Calculated properties

Ti5Rh3 (space group P4/mmm) / r2SCAN meta-GGA / formation energy per atom -0.70 eV/atom